Simulation summary

Mg3Rh3Zn2B (P-62m) was studied in r2SCAN, where its E$_{f}$ equals -0.48 eV per atom.

Within r2SCAN, PtY$_{2}$Zn (#38) is found to have an electric field gradient V$_{zz}$ at Zn of 4.29 ×10²¹ V/m², an EFG asymmetry (Zn) of 0.52, a modulus of the zinc nuclear quadrupole coupling e²Qq/h of 12.7 MHz and a maximum zinc nuclear quadrupole resonance (NQR) frequency of 3.63 MHz.

Within r2SCAN, NiS$_{2}$Sc (#156) is found to have a mean atoms-in-molecules (AIM) charge on Ni of 0.47 e, a mean atoms-in-molecules (AIM) charge on Sc of 1.79 e and a mean atoms-in-molecules (AIM) charge on S of -1.13 e.

LiSbPo2 (C2/c) was studied in r2SCAN+rVV10, where its electron occupation of the 5s subshell per antimony atom equals 1.9, its E$_{F}$-referenced center of mass of the occupied Sb 5s partial DOS equals -8.89 eV, its electron occupation of the 5p subshell per antimony atom equals 2.9, its E$_{F}$-referenced center of mass of the occupied Sb 5p partial DOS equals -3.28 eV, its electron occupation of the 6p subshell per polonium atom equals 4.5 and its E$_{F}$-referenced center of mass of the occupied Po 6p partial DOS equals -2.14 eV.

Nb$_{3}$Ru$_{3}$Ta$_{2}$ (#160) was studied in r2SCAN, where its small-sphere absorption in water over the 400–700 nm range equals 8.1 μm²/μm³ and its small-sphere absorption in water over the 700–1350 nm range equals 2.7 μm²/μm³.

Within r2SCAN, Cu$_{6}$Y$_{2}$Zn (#164) is found to have a partial DOS of Y 4d states at E$_{F}$ per eV and Y atom of 0.95, a partial DOS of Cu 3d states at E$_{F}$ per eV and Cu atom of 0.10 and a partial DOS of Zn 3d states at E$_{F}$ per eV and Zn atom of 0.010.

ZrGeTeSe3 (Cmc21) was studied in r2SCAN+rVV10, where its E$_{hull}$ equals 71 meV per atom, its cohesive energy equals 4.24 eV per atom, its theoretical density equals 5.65 g cm⁻³ and its DFT+SOC formation energy equals -0.798 eV per atom.

Sr2CuAu4Ge3 (P-4m2) was studied in r2SCAN, where its distance between the nearest gold and germanium atoms equals 2.55 Å, its distance between the nearest copper and gold atoms equals 2.58 Å and its distance between the nearest strontium and copper atoms equals 3.41 Å.

PYZr (#139) was studied in r2SCAN, where its magnetic moment equals 0.15 μB per atom.

Within r2SCAN, CrGa$_{3}$Rh$_{4}$ (#166) is found to have a mean atoms-in-molecules (AIM) charge on Cr of 0.97 e, a mean atoms-in-molecules (AIM) charge on Rh of -0.70 e and a mean atoms-in-molecules (AIM) charge on Ga of 0.61 e.

Within r2SCAN, Mg3AsN (P4/mbm) is found to have an effective hole mass parallel to the ab plane of 0.46 m_0 and a hole eff. mass (c direction) of 0.95 m_0.

Np$_{3}$O$_{12}$Rb$_{2}$Ru (#166) was studied in r2SCAN, where its average volume per atom equals 17.3 Å^3/atom.

Na2Sr3US6 (C2/m) was studied in HSE06, where its theoretical minimum direct energy gap equals 2.89 eV.

Br$_{6}$HgNpTl$_{2}$ (#146) was studied in r2SCAN+rVV10 shifted to the HSE06 gap, where its n$_{∞}$ equals 2.00, its optical permittivity ε$_{opt}$ equals 3.98, its refractive index at a wavelength of 589 nm equals 2.11, its long-wavelength Δn equals 0.079, its 589 nm birefringence equals 0.113 and its threshold energy for direct absorption of 1 per micrometer equals 2.35 eV.

Within r2SCAN, CeIrSi$_{2}$Tc (#119) is found to have a CIELAB lightness L* of 75, a colour parameter a* of -4, a b* value of 4 and a CIELAB chroma C* of 6.

CuMn$_{3}$S$_{8}$Sn$_{2}$ (#160) was studied in r2SCAN, where its E$_{f}$ equals -0.69 eV per atom.